manganese tetraboride (MnB4) (No. 58)
functional: r2SCAN meta-GGA
formation energy from the elements: -0.2 eV/atom

Y5Si2B8 (No. 127)
functional: r2SCAN meta-GGA
formation energy from the elements: -0.7 eV/atom